First-principles data

A N–Sn defect pair (N_i–Sn_Si) in diamond cubic Si (space group Fd-3m) (net charge +1 e) was studied in r2SCAN meta-GGA (remark: such values missed their lab check; one k-point can split like atoms by about 0.3 eV; the frozen core may make Si's shifts 10 to 20% too large), where its initial-state Si 2p BE shift vs. pristine bulk (one atom, 4.1 Å from defect center) equals 0.49 eV, its Si 2p binding-energy shift from the defect-free crystal in the initial-state approximation (average of 2 atoms 4.2 Å from the defect center) equals 0.36 eV, its Si 2p binding-energy shift from the defect-free crystal in the initial-state approximation (average of 2 atoms 4.5 Å from the defect center) equals 0.21 eV, its Si 2p binding-energy shift from the defect-free crystal in the initial-state approximation (average of 2 atoms 4.7 Å from the defect center) equals 0.08 eV, its initial-state Si 2p BE shift vs. pristine bulk (one atom, 5.4 Å from defect center) equals 0.40 eV and its initial-state Si 2p BE shift vs. pristine bulk (one atom, 6.0 Å from defect center) equals 0.34 eV.